First-principles data

With optB88-vdW, we obtain for PtSSe [P3m1] a density of states within about 0.4 eV of the Fermi level of 0.189 states/eV per atom.
Calculations on monoclinic TiNbTa4C6 [C2/m, monoclinic] with DFT-LDA yield a density of states within about 0.4 eV of the Fermi level of 0.322 states/eV per atom.
Calculations on triclinic Sc8CoIr [P-1, triclinic] with BLYP yield a density of states within about 0.4 eV of the Fermi level of 1.208 states/eV per atom.
Calculations on Ca2Co4B4ON [Cmmm] (-2.4% uniaxial strain along [100]) with r2SCAN+rVV10 yield a density of states within about 0.4 eV of the Fermi level of 0.475 states/eV per atom, an energy relative to the unstrained cell of 6.467 meV/atom and a uniaxial stress, positive in tension of -8.841 GPa.
With DFT-LDA, we obtain for hexagonal Nb4Au3 [P6/mmm, hexagonal] a density of states within about 0.4 eV of the Fermi level of 0.949 states/eV per atom.
Calculations on rhombohedral TaSe2 [R-3m, rhombohedral] with v2-sregTM yield a density of states within about 0.4 eV of the Fermi level of 0.485 states/eV per atom.
With DFT (PBEsol), we obtain for orthorhombic Ta2TiMo9 [Immm, orthorhombic] a density of states within about 0.4 eV of the Fermi level of 0.544 states/eV per atom, a shear modulus (Hill average) of 111.5 GPa, a Young's modulus (Hill average) of 292.0 GPa, a highest zone-centre vibration of the computed cell of 283.8 cm⁻¹, an energy of mixing from TiMo3 and TaMo3 in the Immm structure of -3.281 meV/atom and a Poisson's ratio (Hill average) of 0.309.
With DFT (PBEsol), we obtain for orthorhombic Cu2GeSeTe2 [Cmc21, orthorhombic] a density of states within about 0.4 eV of the Fermi level of 0.309 states/eV per atom, a shear modulus (Hill average) of 22.61 GPa, a Young's modulus (Hill average) of 60.37 GPa, a Poisson's ratio (Hill average) of 0.335, a longitudinal speed of sound in a polycrystal of 3.885 km/s and a transverse speed of sound in a polycrystal of 1.935 km/s.
Calculations on AlB2P3 [P3m1] (at 7.5 GPa) with r2SCAN meta-GGA yield a density of states within about 0.4 eV of the Fermi level of 0.072 states/eV per atom.
Calculations on monoclinic SrMoO3 [C2/m, monoclinic] with DFT (PBEsol) yield a density of states within about 0.4 eV of the Fermi level of 0.369 states/eV per atom.
With vdW-DF-C09, we obtain for tetragonal Ta3Se2 [I4/mmm, tetragonal] a density of states within about 0.4 eV of the Fermi level of 0.517 states/eV per atom.
Calculations on tetragonal TiVC [I-42d, tetragonal] with HSE06 hybrid DFT yield a density of states within about 0.4 eV of the Fermi level of 0.368 states/eV per atom.
Calculations on trigonal BaSr3Al8 [P3m1, trigonal] (using the BaCa3Al8 cell parameters) with HSE06 hybrid DFT yield a density of states within about 0.4 eV of the Fermi level of 0.395 states/eV per atom.
Calculations on V2Al3Zn3 [C222] with WC yield a density of states within about 0.4 eV of the Fermi level of 0.808 states/eV per atom and a largest spin moment on one atom of 0.000 μB.
Calculations on tetragonal Ba2SrMgO [P4/mmm, tetragonal] with HSE06 hybrid DFT yield a density of states within about 0.4 eV of the Fermi level of 0.659 states/eV per atom and a highest zone-centre vibration of the computed cell of 209.5 cm⁻¹.
With vdW-DF3-opt2, we obtain for rhombohedral In5Ga2As3Bi4 [R3m, rhombohedral] a density of states within about 0.4 eV of the Fermi level of 0.150 states/eV per atom.
With M06-SX, we obtain for cubic TaO [Fm-3m, cubic] a density of states within about 0.4 eV of the Fermi level of 0.466 states/eV per atom.
Calculations on rhombohedral Y3ZrCo6Al2 [R3m, rhombohedral] with r2SCAN+rVV10 yield a density of states within about 0.4 eV of the Fermi level of 0.949 states/eV per atom and an energy of mixing from Zr2Co3Al and Y2Co3Al in the R-3m structure of 14.67 meV/atom.
Calculations on monoclinic YTiN2 [C2/m, monoclinic] with r2SCAN meta-GGA yield a density of states within about 0.4 eV of the Fermi level of 0.334 states/eV per atom.
Calculations on tetragonal TiZr5N6 [P4/mmm, tetragonal] with DFT (PBEsol) yield a density of states within about 0.4 eV of the Fermi level of 0.354 states/eV per atom.
With r2SCAN+D3(BJ)-ATM, we obtain for hexagonal Ti2MoC2Si [P-6m2, hexagonal] a density of states within about 0.4 eV of the Fermi level of 0.405 states/eV per atom.
Calculations on monoclinic Y6N3S2O [C2/m, monoclinic] with DFT-LDA yield a density of states within about 0.4 eV of the Fermi level of 0.275 states/eV per atom.
Calculations on trigonal SnGe7C4 [P3m1, trigonal] (+1% uniaxial deformation along [11-20]) with DFT (PBEsol) yield a density of states within about 0.4 eV of the Fermi level of 0.169 states/eV per atom, an energy relative to the unstrained cell of 0.865 meV/atom and a uniaxial stress, positive in tension of 1.683 GPa.
Calculations on monoclinic Ba2MgCdAu4Zn4 [C2/m, monoclinic] with DFT (PBEsol) yield a density of states within about 0.4 eV of the Fermi level of 0.438 states/eV per atom.
With SCAN+rVV10, we obtain for trigonal TaSn3S4Se4 [P3m1, trigonal] a density of states within about 0.4 eV of the Fermi level of 0.240 states/eV per atom.
With optB88-vdW, we obtain for rhombohedral Ge7Si5C2 [R3m, rhombohedral] a density of states within about 0.4 eV of the Fermi level of 0.095 states/eV per atom.
Calculations on WAlO4 [P21/c] with r2SCAN meta-GGA yield a density of states within about 0.4 eV of the Fermi level of 0.466 states/eV per atom, a shear modulus (Hill average) of 112.3 GPa, a Young's modulus (Hill average) of 292.4 GPa, an energy relative to the C2/m structure of 144.3 meV/atom, a Poisson's ratio (Hill average) of 0.302 and a longitudinal speed of sound in a polycrystal of 7.265 km/s.
With DFT (PBEsol), we obtain for Hf6Sc2In [Immm] a density of states within about 0.4 eV of the Fermi level of 1.130 states/eV per atom, a shear modulus (Hill average) of 46.66 GPa, a Young's modulus (Hill average) of 120.7 GPa, a highest zone-centre vibration of the computed cell of 209.8 cm⁻¹, an energy of mixing from Sc8In and Hf8In in the I4/mmm structure of 20.50 meV/atom and a Poisson's ratio (Hill average) of 0.293.
With AM05, we obtain for Au3AgZn2 [P4/mmm] a density of states within about 0.4 eV of the Fermi level of 0.259 states/eV per atom.
With v2-sregTM, we obtain for tetragonal Rh2PdAuNi4Ge4 [I4mm, tetragonal] (biaxially strained by -0.8% in the (001) plane) a density of states within about 0.4 eV of the Fermi level of 0.301 states/eV per atom.
Calculations on orthorhombic Cu9Sn2Rh [Immm, orthorhombic] with HSE06 hybrid DFT yield a density of states within about 0.4 eV of the Fermi level of 0.314 states/eV per atom and an energy of mixing from Cu3Sn and Cu3Rh in the I4/mmm structure of -5.697 meV/atom.
With r2SCAN+SOC, we obtain for monoclinic W2GaC [Cm, monoclinic] a density of states within about 0.4 eV of the Fermi level of 0.557 states/eV per atom.